{"formula": "Ba4CdSn11O16", "sg": "Pm", "xc": "r²SCANh", "net magnetic moment μ [μB/atom]": 0.0}
{"formula": "MgMnHf2O6", "sg": "R3", "xc": "r²SCAN+U", "net magnetic moment μ [μB/atom]": 0.0}
{"formula": "Hf2Ga3C4", "sg": "P63/mmc", "xc": "LDA", "net magnetic moment μ [μB/atom]": 0.0}
{"formula": "GdMoC2", "sg": "Pnma", "xc": "r2SCAN", "remark": "the magnetic order is undecided", "net magnetic moment μ [μB/atom]": 0.0}
{"formula": "Sr3Ca2Bi3", "sg": "P6_3/mcm, no. 193", "xc": "r²SCAN+rVV10", "remark": "the magnetic order is undecided", "net magnetic moment μ [μB/atom]": 0.1}
{"formula": "Cs2Ba2(CO3)3", "sg": "I2_13, no. 199", "xc": "r2SCAN", "net magnetic moment μ [μB/atom]": 0.0}
{"formula": "RbNa2Bi", "sg": "Pmmn, no. 59", "xc": "r²SCAN+rVV10", "net magnetic moment μ [μB/atom]": 0.0}
{"formula": "AgIn5Te8", "sg": "C2, no. 5", "xc": "r²SCAN+rVV10", "net magnetic moment μ [μB/atom]": 0.0}
{"formula": "Ba2MgSi2O7", "sg": "C2/c", "xc": "r2SCAN", "net magnetic moment μ [μB/atom]": 0.0}
{"formula": "Zr3Pt4", "sg": "R-3, no. 148", "xc": "r2SCAN", "net magnetic moment μ [μB/atom]": 0.0}
{"formula": "MnPd6Bi", "sg": "P4/mmm, no. 123", "xc": "r2SCAN", "remark": "the magnetic order is undecided", "net magnetic moment μ [μB/atom]": 0.6}
{"formula": "Na5Mn2(CO3)2(PO4)2", "sg": "P-1", "xc": "r²SCAN+U", "remark": "the magnetic order is undecided", "net magnetic moment μ [μB/atom]": 0.4}
{"formula": "ScPd6Bi", "sg": "P4/mmm", "xc": "r2SCAN", "net magnetic moment μ [μB/atom]": 0.0}
{"formula": "potassium sulfite", "sg": "P-3m1, no. 164", "xc": "r2SCAN", "net magnetic moment μ [μB/atom]": 0.0}
{"formula": "ZrCoGe3", "sg": "Pbcm", "xc": "r2SCAN", "remark": "the magnetic order is undecided", "net magnetic moment μ [μB/atom]": 0.0}
{"formula": "Zn15RuO16", "sg": "P1", "xc": "r2SCAN", "remark": "the magnetic order is undecided", "net magnetic moment μ [μB/atom]": 0.1}
{"formula": "LaZn4", "sg": "Cmcm, no. 63", "xc": "r2SCAN", "net magnetic moment μ [μB/atom]": 0.0}
{"formula": "PdCr2O6", "sg": "Pnnm, no. 58", "xc": "r2SCAN", "net magnetic moment μ [μB/atom]": 0.0}
{"formula": "CrAl6", "sg": "Cmcm", "xc": "revTPSS", "remark": "the magnetic order is undecided", "net magnetic moment μ [μB/atom]": 0.1}
{"formula": "Pd3S8", "sg": "R-3, no. 148", "xc": "r2SCAN", "net magnetic moment μ [μB/atom]": 0.0}
{"formula": "molybdenum sulfide selenide", "sg": "P-3m1, no. 164", "xc": "optB86b-vdW", "net magnetic moment μ [μB/atom]": 0.0}
{"formula": "SrPd5Se", "sg": "P4/mmm, no. 123", "xc": "r2SCAN", "net magnetic moment μ [μB/atom]": 0.0}
{"formula": "Y2Cd3In3", "sg": "Pmmm, no. 47", "xc": "PBEsol", "net magnetic moment μ [μB/atom]": 0.0}
{"formula": "T2-MgAl2C2", "xc": "HSEsol", "net magnetic moment μ [μB/atom]": 0.0}
{"formula": "lead diselenide", "sg": "I4/mcm, no. 140", "xc": "PBEsol", "net magnetic moment μ [μB/atom]": 0.0}
{"formula": "NaZr2(PO4)3", "sg": "R-3c", "xc": "r2SCAN", "net magnetic moment μ [μB/atom]": 0.0}
{"formula": "(NH4)2Mg3(SO4)3(OH)2·2H2O", "sg": "Cmc2_1, no. 36", "xc": "r²SCAN+rVV10", "net magnetic moment μ [μB/atom]": 0.0}
{"formula": "Ag2HgSe2", "sg": "P2_1/c, no. 14", "xc": "r2SCAN", "net magnetic moment μ [μB/atom]": 0.0}
{"formula": "V3Co", "sg": "Fm-3m, no. 225", "xc": "r2SCAN", "net magnetic moment μ [μB/atom]": 0.2}
{"formula": "Ba3In2O5Cl2", "sg": "I4/mmm", "xc": "r²SCAN+rVV10", "net magnetic moment μ [μB/atom]": 0.0}
{"formula": "NaLuO2", "sg": "R-3m, no. 166", "xc": "r²SCAN+rVV10", "net magnetic moment μ [μB/atom]": 0.0}
{"formula": "Zr2Co12Si7", "sg": "P-6, no. 174", "xc": "r2SCAN", "remark": "the magnetic order is undecided", "net magnetic moment μ [μB/atom]": 0.0}